Computed values

1. clean W(110), bis(acetylacetonato)dicarbonylruthenium adsorbed, surface cell area 1.48 nm²: rev-vdW-DF2//r2SCAN+rVV10 (remark: this method missed its lab check on desorption; crowded by its periodic images; the adsorbed molecule has a nearly broken bond) molecular adsorption energy (negative if bound) -5.14 eV
2. methylated amorphous SiO$_{2}$ with 2.8 Si-CH$_{3}$/nm² and 1.4 OH/nm² (model of SiOCH), trichloro(cyclopentadienyl)hafnium adsorbed, surface cell area 1.45 nm²: r2SCAN+rVV10 (remark: not checked against measurements; one patch of a glass that a learned potential made; the slab may have a lower form) molecular adsorption energy (negative if bound) -0.79 eV
3. bare TiN(100) slab, MoCl5 adsorbed on a full inhibitor layer of hexanethiol (bound by HexSH → C6H13S* + ½ H2; 5.6 per nm²), less one molecule per cell,, surface cell area 1.78 nm²: optB88-vdW//r2SCAN+rVV10 (remark: not checked against measurements; the adsorbed precursor is ionized, so this holds only at about one per cell) molecular adsorption energy (negative if bound) -1.25 eV
4. amorphous Al$_{2}$O$_{3}$ with 7.2 OH per 100 Å² of surface, Mo(CO)6 adsorbed on a full inhibitor layer of methanesulfonic acid (bound by MeSO3H + OH* → CH3SO3* + H2O; 3.6 per nm²), less one molecule per cell,, surface cell area 1.11 nm²: ωB97M-V//r2SCAN+rVV10 (remark: not checked against measurements; one patch of a glass that a learned potential made; the slab has a lower form) molecular adsorption energy (negative if bound) -0.83 eV
5. clean Mo(110), Mo(CO)6 adsorbed on a full inhibitor layer of pyridine (bound by pyridine → C5H4N* + ½ H2; 4.6 per nm²), surface cell area 1.54 nm²: rev-vdW-DF2//r2SCAN+rVV10 (remark: not checked against measurements) molecular adsorption energy (negative if bound) -0.35 eV
6. clean Ru(0001), MoO2Cl2 adsorbed on a full inhibitor layer of (dimethylamino)trimethylsilane (bound by SiMe3(NMe2) → SiC5H14N* + ½ H2; 1.9 per nm²), surface cell area 1.57 nm²: optB88-vdW//r2SCAN+rVV10 (remark: not checked against measurements; it binds more strongly between the inhibitors) molecular adsorption energy (negative if bound) -0.98 eV
7. clean Cu(111), pentakis(dimethylamido)tantalum adsorbed on a full inhibitor layer of acetic acid (bound by AcOH → C2H3O2* + ½ H2; 6.7 per nm²), less one molecule per cell,, surface cell area 1.48 nm²: optB88-vdW//r2SCAN+rVV10 (remark: not checked against measurements) molecular adsorption energy (negative if bound) -1.04 eV
8. amorphous HfO2 with 6.7 OH per nm², (cyclopentadienyl)tris(dimethylamido)hafnium adsorbed on a full inhibitor layer of pivalic acid (bound by tBuCOOH + OH* → C5H9O2* + H2O; 3.3 per nm²), 1.19 nm² cell: r2SCAN+rVV10 (remark: not checked against measurements; one patch of a glass that a learned potential made) molecular adsorption energy (negative if bound) -0.66 eV
9. Cu$_{2}$O(100) with a bridging OH density of 5.6 nm⁻², as a model of the native oxide on Cu, bis(ethylcyclopentadienyl)ruthenium adsorbed on a full inhibitor layer of butanethiol (bound by BuSH + OH* → C4H9S* + H2O; 5.6 per nm²), surface cell area 1.43 nm²: optB88-vdW//r2SCAN+rVV10 (remark: not checked against measurements; crowded by its periodic images) molecular adsorption energy (negative if bound) -0.73 eV
10. amorphous TiO$_{2}$ with 4.1 OH per 100 Å² of surface, MoO2Cl2 adsorbed on a full inhibitor layer of bis(dimethylamino)dimethylsilane (bound by SiMe2(NMe2)2 + H* → SiC4H12N* + C2H7N; 2.0 per nm²), surface cell area 1.46 nm²: rev-vdW-DF2//r2SCAN+rVV10 (remark: not checked against measurements; one patch of a glass that a learned potential made) molecular adsorption energy (negative if bound) -0.89 eV
11. clean Pt(111), MoO2Cl2 adsorbed on a full inhibitor layer of 3-hexyne (bound by hexyne → C6H9* + ½ H2; 3.0 per nm²), surface cell area 1.67 nm²: optB88-vdW//r2SCAN+rVV10 (remark: not checked against measurements) molecular adsorption energy (negative if bound) -0.83 eV
12. β-Si$_{3}$N$_{4}$(0001) surface with OH and NH densities of 6.0 and 6.0 nm⁻², respectively, MoO2Br2 adsorbed, surface cell area 1.50 nm²: r2SCAN+rVV10 (remark: not checked against measurements; the slab has a lower form) molecular adsorption energy (negative if bound) -0.83 eV
13. clean Co(0001), bis(dimethylamino)dimethylsilane adsorbed, surface cell area 0.84 nm²: r2SCAN+rVV10 (remark: crowded by its periodic images) molecular adsorption energy (negative if bound) -1.42 eV
14. hydroxylated monoclinic ZrO2(-111), with 4.5 bridging OH per nm², MoO2Cl2 adsorbed on a full inhibitor layer of acetylacetone (enol) (bound by Hacac + OH* → C5H7O2* + H2O; 3.0 per nm²), 1.33 nm² cell: rev-vdW-DF2//r2SCAN+rVV10 (remark: not checked against measurements) molecular adsorption energy (negative if bound) -0.46 eV
15. amorphous WO3 with 4.1 OH per nm² (a model of tungsten's native oxide), trichloro(cyclopentadienyl)hafnium adsorbed, 1.46 nm² cell: r2SCAN+rVV10 (remark: not checked against measurements; one patch of a glass that a learned potential made) molecular adsorption energy (negative if bound) -1.22 eV
16. bare TiSi$_{2}$ (C54) (001), HfCl4 adsorbed on a full inhibitor layer of pyridine (bound by pyridine → C5H4N* + H*; 3.8 per nm²), less one molecule per cell,, surface cell area 1.57 nm²: r2SCAN+rVV10 (remark: not checked against measurements; the slab has a lower form) molecular adsorption energy (negative if bound) -1.07 eV
17. clean NiSi(010) facet (space group No. 62 in the Pnma setting, shortest lattice vector b), MoCl5 adsorbed, surface cell area 1.13 nm²: r2SCAN+rVV10 (remark: not checked against measurements; the slab has a lower form) molecular adsorption energy (negative if bound) -4.58 eV
18. amorphous MoO3 with 4.1 OH per nm² (a model of molybdenum's native oxide), HfCl4 adsorbed on a full inhibitor layer of butylphosphonic acid (bound by BuPO3H2 + OH* → PC4H10O3* + H2O; 3.4 per nm²), 1.46 nm² cell: HSE06-D3(BJ)//r2SCAN+rVV10 (remark: not checked against measurements; a structure isn't fully relaxed; includes a rearrangement of the surface; one patch of a glass that a learned potential made) molecular adsorption energy (negative if bound) -1.34 eV